First-principles data

rhombohedral CaAs₂S₄ (R3̄m, no. 166) | rev-vdW-DF2 | theoretical smallest direct gap: 1.012 eV
hexagonal Ca₃SeC₃ (P6̄m2, no. 187), +2% biaxial strain parallel to (0001) | DD-RSH-CAM | theoretical smallest direct gap: 2.875 eV
tetragonal BaSrSn (P4/nmm, no. 129) | hybrid DFT (HSE06) | theoretical smallest direct gap: 0.520 eV
tetragonal K₃NaSe₂ (P4̄m2, no. 115) | DFT (r2SCAN) | theoretical smallest direct gap: 2.558 eV
monoclinic Sr₂ZnCdO₂S₂ (Cm, no. 8) | DFT (r2SCAN) | theoretical smallest direct gap: 2.585 eV
cubic NaAg₃ZrSe₄ (P4̄3m, no. 215) | evGW0@r2SCAN | theoretical smallest direct gap: 2.663 eV
orthorhombic Ca₃CdO₄ (Pmmm, no. 47), -1% biaxial strain parallel to (001) | DD-r2SCANH | theoretical smallest direct gap: 5.459 eV
rhombohedral AgCNS (R3m, no. 160), +1.5% [11̄00] uniaxial strain | DSH | theoretical smallest direct gap: 5.275 eV
monoclinic K₂GaInO₄ (P2/m, no. 10) | hybrid DFT (HSE06) | theoretical smallest direct gap: 4.209 eV
TlHfS2Cl (P21/m), +3% uniaxial strain along [010], other dimensions held | GW (G0W0@HSE06) | theoretical smallest direct gap: 2.792 eV
rhombohedral YAuS₂ (R3̄m, no. 166) | hybrid DFT (HSE06) | theoretical smallest direct gap: 3.606 eV
cubic Mg₃CdS₄ (P4̄3m, no. 215), uniaxial ε_[001] = -2.25%, ε⊥ = 0 | DFT (PBEsol) | theoretical smallest direct gap: 2.666 eV